DFT results

Cs2AgPdI5 in P4/mmm; r²SCAN+rVV10; density 5.05 g/cm³; energy above competing phases 24 meV/atom; cohesive energy 2.76 eV/atom
sphalerite-type CdSe; r²SCAN+rVV10; density 5.59 g/cm³; energy above competing phases -378 meV/atom; vs experiment: density = 5.655 g/cm³ (zincblende, 300 K)
cubic BiRuZr in No. 216; r²SCAN+rVV10; density 10.15 g/cm³; energy above competing phases 122 meV/atom; cohesive energy 5.43 eV/atom; states at Fermi level 1.26 per eV per atom
Tl2WO3F2 in Pmm2; r²SCAN; density 7.08 g/cm³; cohesive energy 4.92 eV/atom
cubic BaNbO6RbZr in No. 216; r²SCAN; density 5.94 g/cm³; cohesive energy 6.36 eV/atom
orthorhombic STe2Y in No. 63; r²SCAN+rVV10; density 5.84 g/cm³; energy above competing phases 85 meV/atom; cohesive energy 4.39 eV/atom; states at Fermi level 0.15 per eV per atom
monoclinic BiKO2 in No. 15; rev-vdW-DF2; density 6.15 g/cm³; energy above competing phases -42 meV/atom
orthorhombic AuCuH2S2 in No. 67; r²SCAN+D4; density 5.49 g/cm³; energy above competing phases 60 meV/atom